First-principles data

Calculations on ZrRu2Si in Fm-3m (-3% strain applied along the [001] axis) with evGW0@r2SCAN yield a calculated VBM–CBM gap of 0.42 eV.

Calculations on 2H-SiC in P63mc with HSE06 yield a calculated VBM–CBM gap of 3.24 eV. In the lab, it shows a band gap of 3.2 eV (2H).

Calculations on InAg2Sb in R-3m with HSE06 (remark: doubtful: it relaxed to a cell whose proportions differ from the given one's by over 8%) yield a calculated VBM–CBM gap of 0.00 eV.

Calculations on CaB2SiS6 in P1 with GW (G0W0 from HSE06) yield a calculated VBM–CBM gap of 4.45 eV.

With DD-RSH-CAM, we obtain for CsRb3H4Se4 in P1 (-1% strain applied along the [100] axis) a calculated VBM–CBM gap of 5.21 eV.

With HSE06, we obtain for Hf3CO2 in Immm a calculated VBM–CBM gap of 0.00 eV.

With r²SCAN, we obtain for LaSn2 in P-3m1 (in the SrSn2 lattice) a calculated VBM–CBM gap of 0.00 eV.

With DSH, we obtain for InAl3Ga3P4Sb3 in Cm ((001)-plane biaxial strain: +3%) a calculated VBM–CBM gap of 0.96 eV.

Calculations on Zn5STe4 in R3m ([11-20], [0001] shear strain component = +3.38%) with DD-r2SCANH yield a calculated VBM–CBM gap of 1.66 eV.

Calculations on Hg3Zn2Te5 in I-4m2 (-2.4% strain applied along the [001] axis) with LDA (remark: doubtful: the gap is so narrow that the bands may be crossed or inverted) yield a calculated VBM–CBM gap of 0.07 eV.

With r2SCAN0, we obtain for rutile SnO2 in P42/mnm a calculated VBM–CBM gap of 4.38 eV. In experiments on it, the band gap is 3.5 eV (approximate).

With HSE03, we obtain for B3As2Sb in I-4m2 a calculated VBM–CBM gap of 1.30 eV.

With WC, we obtain for CrB-type ScSi (-1% strain applied along the [010] axis) a calculated VBM–CBM gap of 0.00 eV. Experimentally, unstrained ScSi (Cmcm) has a band gap of 0 eV (metallic, no gap).

Calculations on Sc2RuZn2 in I4/mmm with r²SCAN yield a calculated VBM–CBM gap of 0.00 eV.

Calculations on AlTaO4 in C2/m (in the GaTaO4 lattice) with HSE06 yield a calculated VBM–CBM gap of 5.78 eV.

With HSE06, we obtain for BaSr3Ni4Si4 in I4mm ((100)-plane biaxial strain: +1.5%) a calculated VBM–CBM gap of 0.00 eV.

With HSE06, we obtain for MgCaTe2 in P4/mmm a calculated VBM–CBM gap of 0.76 eV.

Calculations on WO3 in P-421m (+1.5% (001) biaxial strain, out-of-plane dimension fixed) with HSE06 yield a calculated VBM–CBM gap of 2.86 eV. In the lab, WO3 (P21/c) shows a band gap of 2.6 eV (n-type).

With HISS, we obtain for CaCrOSe in Pmn21 (in the CaCrOS lattice) (remark: doubtful) a calculated VBM–CBM gap of 2.01 eV.

Calculations on Ca2Ge4AsP3 in Pm (+6.75% shear strain between [010] and [001]) with rVV10 yield a calculated VBM–CBM gap of 0.00 eV.

With HSE06, we obtain for SiGe in P-6m2 ([0001], [11-20] shear strain component = +2.4%) a calculated VBM–CBM gap of 0.91 eV. As measured, Si0.5Ge0.5 (alloy, amorphous) has an optical gap of 1.43 eV (film, hydrogenated a-Si,Ge:H, about 50 at.% Ge, magnetron sputtered, Tauc plot).

With r²SCAN, we obtain for Y4As3Sb in Cmmm a calculated VBM–CBM gap of 0.00 eV.

With HSE06, we obtain for In2AlN3 in P3m1 ((0001)-plane biaxial strain: -1%) a calculated VBM–CBM gap of 1.36 eV.

Calculations on RbInS2 in I4/mcm (in the KInS2 lattice) with r²SCAN yield a calculated VBM–CBM gap of 2.79 eV.

With HSE06, we obtain for MgHg2Be2S5 in Imm2 a calculated VBM–CBM gap of 1.79 eV.

With GGA-PBEsol, we obtain for Cs2TaNbO6 in Amm2 a calculated VBM–CBM gap of 3.13 eV.

Calculations on InTl2 in I4/mmm with vdW-DF-cx yield a calculated VBM–CBM gap of 0.00 eV.

Calculations on AgGa2SbTe2 in I-4m2 with PBE0+SOC yield a calculated VBM–CBM gap of 0.80 eV.

Calculations on Cu2GaZn3 in P-4m2 (in the Cu2GaAl3 lattice) with HSE06 yield a calculated VBM–CBM gap of 0.00 eV.

Calculations on HfZr2Pt3Zn3 in Amm2 with BLYP yield a calculated VBM–CBM gap of 0.00 eV.

Calculations on Mg2HgZn2Se5 in R3m (+3% strain applied along the [11-20] axis) with B1WC yield a calculated VBM–CBM gap of 1.34 eV.

Calculations on Sc3IrIn2Al3 in P-62m with GGA-PBEsol yield a calculated VBM–CBM gap of 0.00 eV.